Simulation summary

Calculations on RbSF5 in Pnma, no. 62 with HSE yield a calculated band gap of 6.50 eV.

Calculations on Cu23Ag17 in P1, no. 1 with r²SCAN yield a bulk elastic modulus of 127 GPa.

Calculations on Ba2Ca2Sb2O in I4/mmm, no. 139 with HSE yield a calculated band gap of 0.98 eV.

With r2SCAN+rVV10, we obtain for ZrGe2O6 in P42/mnm, no. 136 a crystallographic density Dx of 5.89 g cm⁻³, an energy relative to the most stable decomposition products of 130 meV/atom and a crystal binding energy relative to isolated atoms of 5.89 eV/atom.

With r²SCAN, we obtain for Li4Ca3P4 in Immm a largest eigenvalue of κ_lat (r2SCAN, phonon BTE, T = 300 K) of 6.05 W/(m K).

Calculations on IrTe6Br3 in R-3c, no. 167 with HSE06+D3 yield a calculated Eg^dir of 1.86 eV, a crystallographic density Dx of 6.87 g cm⁻³ and an energy relative to the most stable decomposition products of -24 meV/atom.

With GGA-PBEsol, we obtain for Ca2Au3Ga2 in Cmcm a crystallographic density Dx of 9.16 g cm⁻³, an energy relative to the most stable decomposition products of 24 meV/atom and a DOS at the Fermi level of 0.38 per eV per atom.

Calculations on ZrPd6Zn in P4/mmm with r²SCAN yield an average volume per atom of 15.3 Å^3/atom.

With GGA-PBEsol, we obtain for La2InN in Cmcm, no. 63 a rigidity modulus of 33 GPa and a modulus of elasticity of 87 GPa.

Calculations on ZnInAsTe in Pmn21, no. 31 with r²SCAN yield a crystallographic density Dx of 5.57 g cm⁻³ and a crystal binding energy relative to isolated atoms of 2.72 eV/atom.

Calculations on Ga7BN8 in Cm, no. 8 with a fit to the RPA's screening (on r2SCAN's bands) yield an inverse screening length μ of 1.43 Å⁻¹.

Calculations on SrNdAlO4 in I4mm, no. 107 with r²SCAN yield a crystallographic density Dx of 6.20 g cm⁻³ and an energy relative to the most stable decomposition products of 0 meV/atom.

Calculations on DyAgHg in P63/mmc, no. 194 with r²SCAN yield a crystallographic density Dx of 11.67 g cm⁻³, an energy relative to the most stable decomposition products of 11 meV/atom and a DOS at the Fermi level of 0.53 per eV per atom.

Calculations on LiCuIn2Se4 in I-4 with strained cells' levels (r2SCAN, without spin-orbit coupling) yield a hole deformation potential of 0.8 eV.

With HSE, we obtain for BeAs2 in I4122, no. 98 a calculated Eg^dir of 1.63 eV.

With r2SCAN+DMFT at 600 K with a fixed double counting, we obtain for Nb2Mn3Ni in P63/mmc, no. 194 a sensitivity of the electrical resistivity to a factor-of-ten decrease in the assumed scattering rate of 71 %.

Calculations on AgIn2AsS2 in Cm with r2SCAN+rVV10 yield a bulk elastic modulus of 60 GPa.

With r²SCAN, we obtain for La2SnTe in R-3m a net spin moment of 0.00 μB per atom.

Calculations on TlSbO3 in R-3, no. 148 with a model fitted to full electron-phonon transport (PBEsol, on bands fitted to HSE06's) yield a peak directionally averaged thermoelectric power factor for holes, predicted by a model fit to full matrix elements of 2.8 μW/(cm K²).

Calculations on the (112) surface of MnGe2 in I4/mcm with r²SCAN yield an E_vac − EF of 4.28 eV.

With r²SCAN, we obtain for Co5Si3 in P63/mcm a largest atom-resolved magnetic moment of 1.06 μB, a net magnetization of 0.63 T, an abs((N_↑ − N_↓)/(N_↑ + N_↓)) at EF of 53 % and a min(E_non-FM) − EFM of 31 meV per magnetic atom.

Calculations on MgGa2S4 in C2/c, no. 15 with HSE yield a calculated Eg^dir of 3.22 eV.

Calculations on Ba4Zn3Ga5 in P-6m2, no. 187 with r²SCAN yield a rigidity modulus of 19 GPa and a modulus of elasticity of 50 GPa.

With r2SCAN+rVV10, we obtain for SrSc2Te4 in Pnma, no. 62 an average volume per atom of 30.8 Å^3/atom.